DFT-r2SCAN predicts that Co$_{3}$Rh$_{2}$ (R$\bar{3}$m, rhombohedral) has an a-axis lattice constant of 2.614 Å, a unit cell dimension c of 31.27 Å, a mass density of 10.30 g/cm³, a nearest-neighbor distance averaged over all atoms of 2.540 Å and a min. internuclear distance of 2.458 Å.

DFT-r2SCAN predicts that S substituting for Se in Pd3Tl2Se2 (R-3m) (1 in 8) has an a-axis lattice constant of 5.853 Å, a unit cell dimension c of 14.95 Å, a mean dopant-site bond length (CN = 3) of 2.339 Å and a change in cell volume per atom of -0.643 %.

DFT-HSE06 predicts that Au substituting for Li in LiNbO2 (P63/mmc) (1 in 8) has an a-axis lattice constant of 2.910 Å, a unit cell dimension c of 10.89 Å, a mean dopant-site bond length (CN = 6) of 2.359 Å and a change in cell volume per atom of 5.984 %.

DFT-r2SCAN gives S substituting for Te (next to 6 Pb) in Pb3SnSeTe3 (P4mm) (1 in 12) an a-axis lattice constant of 4.514 Å, a unit cell dimension c of 12.87 Å, a mean dopant-site bond length (CN = 6) of 3.091 Å and a change in cell volume per atom of -1.773 %.

DFT-HSE06 predicts that ordered Cd$_{0.4}$Zn$_{0.6}$S$_{0.4}$Te$_{0.6}$ (R3m, rhombohedral) has an a-axis lattice constant of 7.387 Å, a lattice parameter b of 4.265 Å and a unit cell dimension c of 17.67 Å.

DFT-r2SCAN predicts that a zinc-for-iron substitution in CFeY (P4$_{2}$/mmc, tetragonal) (on 1 of 8 sublattice sites) has an a-axis lattice constant of 3.702 Å, a unit cell dimension c of 6.919 Å, a mean dopant-site bond length (CN = 2) of 1.887 Å and a change in cell volume per atom of 0.532 %.

DFT-r2SCAN predicts that a tin-for-gallium substitution (site 1 of 4) in As$_{5}$Ga$_{6}$P (Pmm2, orthorhombic) (on 1 of 24 sublattice sites) has an a-axis lattice constant of 3.994 Å, a lattice parameter b of 12.07 Å, a unit cell dimension c of 5.654 Å, a mean dopant-site bond length (CN = 4) of 2.611 Å and a change in cell volume per atom of 1.813 %.

DFT-r2SCAN gives an iodine-for-chlorine substitution in Cl$_{2}$F$_{4}$Rb$_{2}$W (C2/m, monoclinic) (on 1 of 8 sublattice sites) an a-axis lattice constant of 12.42 Å, a lattice parameter b of 6.335 Å, a unit cell dimension c of 5.102 Å, an average nearest-neighbor distance at the doped site of 2.745 Å and a change in cell volume per atom of 4.137 %.

DFT-HSE06 predicts that Zn6S5Se (C2) has an a-axis lattice constant of 12.23 Å, a lattice parameter b of 5.470 Å and a unit cell dimension c of 7.736 Å.

DFT-PBEsol predicts that AgC$_{2}$N$_{2}$H$_{4}$S (P$\bar{1}$, triclinic) has an a-axis lattice constant of 6.006 Å, a lattice parameter b of 6.282 Å and a unit cell dimension c of 7.069 Å.

DFT-r2SCAN predicts that AgCo$_{2}$Sc$_{5}$ (Fmmm, orthorhombic) has an a-axis lattice constant of 10.03 Å, a lattice parameter b of 10.06 Å and a unit cell dimension c of 12.09 Å.

DFT-r2SCAN predicts that a magnesium-for-niobium substitution in cubic triniobium tin (on 1 of 24 sublattice sites) has an a-axis lattice constant of 5.310 Å, a mean dopant-site bond length (CN = 14) of 3.130 Å and a change in cell volume per atom of 0.343 %.

DFT-r2SCAN predicts that a germanium-for-gallium substitution in sodium hexafluorogallate (Na$_{3}$GaF$_{6}$) (R$\bar{3}$, rhombohedral) (on 1 of 4 sublattice sites) has an a-axis lattice constant of 5.634 Å, a unit cell dimension c of 13.68 Å, a mean dopant-site bond length (CN = 6) of 1.976 Å and a change in cell volume per atom of 0.474 %.

DFT-PBEsol gives Cs2Se2O5 (P1) an a-axis lattice constant of 5.358 Å, a lattice parameter b of 6.086 Å and a unit cell dimension c of 7.996 Å.

DFT-r2SCAN predicts that LaOTe (Cmce, orthorhombic) has an a-axis lattice constant of 14.11 Å, a lattice parameter b of 6.358 Å, a unit cell dimension c of 6.349 Å, a mass density of 6.587 g/cm³, a nearest-neighbor distance averaged over all atoms of 2.553 Å and an average distance d$_{avg}$ from La to the 4 nearest atoms of 2.478 Å.

DFT-r2SCAN gives magnesium oxide (MgO) (P3m1, trigonal) an a-axis lattice constant of 3.256 Å and a unit cell dimension c of 15.49 Å.

DFT-r2SCAN gives a tungsten-for-zirconium substitution in AgSe$_{4}$Zr$_{2}$ (I4$_{1}$/amd, tetragonal) (on 1 of 8 sublattice sites) an a-axis lattice constant of 7.890 Å, a unit cell dimension c of 11.12 Å, a mean dopant-site bond length (CN = 6) of 2.666 Å and a change in cell volume per atom of -1.917 %.

DFT-r2SCAN predicts that N$_{2}$WZn (P6$_{3}$/mmc, hexagonal) has an a-axis lattice constant of 2.910 Å, a unit cell dimension c of 10.79 Å, a mass density of 11.63 g/cm³, a nearest-neighbor distance averaged over all atoms of 2.140 Å and an average distance d$_{avg}$ from Zn to the 6 nearest atoms of 2.184 Å.

DFT-r2SCAN predicts that an oxygen-for-sulfur substitution in CoSSe (P2$_{1}$3, cubic) (on 1 of 8 sublattice sites) has an a-axis lattice constant of 5.601 Å, a mean dopant-site bond length (CN = 4) of 2.265 Å and a change in cell volume per atom of -1.596 %.

DFT-r2SCAN predicts that a phosphorus-for-sulfur substitution (4-fold site) in S$_{3}$TiV (P2$_{1}$/m, monoclinic) (on 1 of 18 sublattice sites) has an a-axis lattice constant of 6.051 Å, a lattice parameter b of 3.325 Å, a unit cell dimension c of 8.537 Å, a mean dopant-site bond length (CN = 4) of 2.421 Å and a change in cell volume per atom of 0.171 %.

DFT-HSE06 gives As substituting for S (site 2 of 3) in NaAlP2S6 (Fdd2) (1 in 24) an a-axis lattice constant of 8.291 Å, a lattice parameter b of 11.10 Å, a unit cell dimension c of 20.93 Å, an average nearest-neighbor distance at the doped site of 2.271 Å and a change in cell volume per atom of 0.560 %.

DFT-r2SCAN gives a mercury-for-cadmium substitution in orthorhombic cadmium diphosphide (on 1 of 8 sublattice sites) an a-axis lattice constant of 9.923 Å, a lattice parameter b of 5.436 Å, a unit cell dimension c of 5.196 Å, a mean dopant-site bond length (CN = 4) of 2.588 Å and a change in cell volume per atom of -0.155 %.

DFT-r2SCAN gives CdHg$_{2}$S$_{3}$ (Cmc2$_{1}$, orthorhombic) an a-axis lattice constant of 12.54 Å, a lattice parameter b of 7.244 Å, a unit cell dimension c of 6.822 Å, a mass density of 6.534 g/cm³, a nearest-neighbor distance averaged over all atoms of 2.550 Å and a min. internuclear distance of 2.544 Å.

DFT-r2SCAN gives ordered Mg$_{0.5}$Cd$_{0.5}$Te (C2/m, monoclinic) an a-axis lattice constant of 14.13 Å, a lattice parameter b of 4.253 Å, a unit cell dimension c of 7.385 Å, a mass density of 5.954 g/cm³, a nearest-neighbor distance averaged over all atoms of 3.001 Å and a conventional unit cell angle β of 99.97 degrees.

DFT-r2SCAN gives a tungsten-for-rhodium substitution in RhTi$_{2}$ (I4/mmm, tetragonal) (on 1 of 9 sublattice sites) an a-axis lattice constant of 3.076 Å, a unit cell dimension c of 9.715 Å, a mean dopant-site bond length (CN = 8) of 2.673 Å and a change in cell volume per atom of 0.788 %.

DFT-r2SCAN predicts that a sulfur-for-tellurium substitution in kotulskite (palladium monotelluride) (P6$_{3}$/mmc, hexagonal) (on 1 of 16 sublattice sites) has an a-axis lattice constant of 4.152 Å, a unit cell dimension c of 5.743 Å, a mean dopant-site bond length (CN = 6) of 2.715 Å and a change in cell volume per atom of -1.438 %.

DFT-r2SCAN gives BiGa$_{2}$Sb (P$\bar{4}$m2, tetragonal) an a-axis lattice constant of 4.420 Å and a unit cell dimension c of 6.229 Å.

DFT-r2SCAN gives Ga substituting for Ge in rutile GeO2 (P42/mnm) (1 in 8) an a-axis lattice constant of 4.435 Å, a unit cell dimension c of 2.889 Å, a mean dopant-site bond length (CN = 6) of 1.951 Å and a change in cell volume per atom of 1.326 %.

DFT-r2SCAN predicts that silver tantalate (AgTaO$_{3}$) (R$\bar{3}$c, rhombohedral) has an a-axis lattice constant of 5.525 Å and a unit cell dimension c of 13.79 Å.

DFT-r2SCAN predicts that Al substituting for Si (site 1 of 3) in ZrTi2Pt3Si3 (P3m1) (1 in 12) has an a-axis lattice constant of 4.207 Å, a unit cell dimension c of 10.38 Å, a mean dopant-site bond length (CN = 4) of 2.586 Å and a change in cell volume per atom of 0.554 %.

DFT-r2SCAN gives a niobium-for-tantalum substitution in Co$_{4}$FeTa (F$\bar{4}$3m, cubic) (on 1 of 4 sublattice sites) an a-axis lattice constant of 6.623 Å, a mean dopant-site bond length (CN = 16) of 2.782 Å and a change in cell volume per atom of 0.125 %.

DFT-r2SCAN predicts that a selenium-for-bismuth substitution in AgBiCaSr (F$\bar{4}$3m, cubic) (on 1 of 8 sublattice sites) has an a-axis lattice constant of 7.806 Å, a mean dopant-site bond length (CN = 8) of 3.297 Å and a change in cell volume per atom of -1.372 %.